## Ca2ScAsS2 in I4/mmm
DFT (r2SCAN) results
net magnetization: 0.00 μ_B/atom

## SrTi4V3O12 in C2/m
r2SCAN+U results
net magnetization: 0.00 μ_B/atom

## Gd2GeO5 in #14
DFT (r2SCAN) results
remark: the magnetic order is undecided
net magnetization: 0.00 μ_B/atom

## Y5C in R-3m
DFT (r2SCAN) results
remark: the magnetic order is undecided
net magnetization: 0.26 μ_B/atom

## NiMn5Si6 in #143
DFT (r2SCAN) results
net magnetization: 0.76 μ_B/atom

## In6Cs8Si7O26 in #8
r2SCANh results
net magnetization: 0.00 μ_B/atom

## strontium diazenide (SrN2) in #205
DFT (r2SCAN) results
net magnetization: 0.00 μ_B/atom

## Nb4SiC2 in #63
DFT (r2SCAN) results
net magnetization: 0.00 μ_B/atom

## AlMnBeBO6 in #14
hybrid DFT (HSE06) results
net magnetization: 0.00 μ_B/atom

## LaScC2 in I-4
r2SCAN+rVV10 results
net magnetization: 0.00 μ_B/atom

## KNbO2 in P63/mmc
r2SCAN+rVV10 results
net magnetization: 0.00 μ_B/atom

## Al5KP4Te2 in #119
DFT (r2SCAN) results
net magnetization: 0.00 μ_B/atom

## CoNbY in #123
DFT (r2SCAN) results
net magnetization: 0.00 μ_B/atom

## CuFeC in #12
DFT (r2SCAN) results
remark: the magnetic order is undecided
net magnetization: 0.90 μ_B/atom

## Pt2ScInTe5 in P3m1
r2SCAN+rVV10 results
net magnetization: 0.00 μ_B/atom

## MoBiO4 in #36
r2SCAN+rVV10 results
net magnetization: 0.00 μ_B/atom

## Sc3CuO6 in #12
DFT (r2SCAN) results
net magnetization: 0.00 μ_B/atom

## sodium yttrium carbonate (NaY(CO3)2) in #26
hybrid DFT (HSE06) results
net magnetization: 0.00 μ_B/atom

## IrSrBa2O6 in #12
DFT (r2SCAN) results
net magnetization: 0.00 μ_B/atom

## Mo5N6 in #193
DFT (r2SCAN) results
net magnetization: 0.00 μ_B/atom

## CoPd5Se4 in I222
DFT (r2SCAN) results
remark: the magnetic order is undecided
net magnetization: 0.00 μ_B/atom

## PdV3Sb3 in #5
r2SCAN+rVV10 results
net magnetization: 0.12 μ_B/atom

## Ir11Ru in #65
DFT (r2SCAN) results
net magnetization: 0.00 μ_B/atom

## CuSrLiO2 in #139
DFT (r2SCAN) results
net magnetization: 0.00 μ_B/atom

## Ba2Zn3Se5 in Pca21
DFT (r2SCAN) results
net magnetization: 0.00 μ_B/atom

## Ni3N in P6322
r2SCAN+rVV10 results
net magnetization: 0.00 μ_B/atom

## FeBeS2 in #160
DFT (r2SCAN) results
remark: the magnetic order is undecided
net magnetization: 0.00 μ_B/atom

## Sc6RuTe2 in P-62m
DFT (r2SCAN) results
net magnetization: 0.00 μ_B/atom

## TiGeO4 in #65
DFT (r2SCAN) results
net magnetization: 0.00 μ_B/atom

## Ga7PdCa2 in #115
DFT (r2SCAN) results
net magnetization: 0.00 μ_B/atom

## Cr2FeO6 in #136
r2SCAN+U results
net magnetization: 0.22 μ_B/atom

## Rh5Co2Zr in #123
DFT (r2SCAN) results
net magnetization: 0.00 μ_B/atom